DFT results

perovskite compound BiAlO₃, stress-free R3c crystal, a ≤ b ≤ c along the pseudocubic cell edges by DFT (PBEsol) (remark: the same calculation in r2SCAN+rVV10 missed its lab check; the cell is polar, so this may be a frozen ferroelectric's response) -> soft-mode fraction of the ionic dielectric tensor component ε_ion,bb 0.26, relative contribution of the soft mode to the lattice dielectric constant along c 0.26
perovskite SrTiO3 with 3 Ba for Sr in 4 formula units, lowest arrangement found, (111) film at -2% biaxial strain, space group Pm, pseudocubic axes a ≤ b ≤ c by r2SCAN+rVV10 (remark: this method missed its lab check; functionals disagree on how polar it is; for one orientation of the dopants; the cell is polar, so this may be a frozen ferroelectric's response; r2SCAN+rVV10 missed a lab check of how strain shifts anatase's soft mode; omits the quantum motion that keeps real SrTiO3 non-polar) -> soft-mode fraction of the ionic dielectric tensor component ε_ion,bb 0.10, relative contribution of the soft mode to the lattice dielectric constant along c 0.10
rock-salt MgO supercell with 8 of its 16 Mg atoms replaced by Sr, one quasirandom arrangement, vanishing stress tensor, sp. gr. P1, pseudocubic directions labeled so that a ≤ b ≤ c by DFT-LDA (remark: the same calculation in r2SCAN+rVV10 missed its lab check) -> soft-mode fraction of the ionic dielectric tensor component ε_ion,bb 0.13